DFT results

DFT (r2SCAN) predicts that TaCo2B(001) surface in P2_1/c, No. 14 (Ta-terminated, with B beneath) has a work function of 3.8 eV.